gas-phase reaction Mo(CO)5 + Si(OH)(OSiH3)3 → MoH(OSi(OSiH3)3)(CO)5, second reactant: a molecular model of a lone silanol; surface modeled: silica by transition-state theory with Eckart tunneling on r2SCAN-D4//ωB97X-D3(BJ) (remark: not checked against measurements) → log10 rate constant (cm3 molecule-1 s-1, 100 °C, high-P limit) -24.8, log10 rate constant (cm3 molecule-1 s-1, 200 °C, high-P limit) -23.1, log10 rate constant (cm3 molecule-1 s-1, 300 °C, high-P limit) -22.0, log10 rate constant (cm3 molecule-1 s-1, 400 °C, high-P limit) -21.2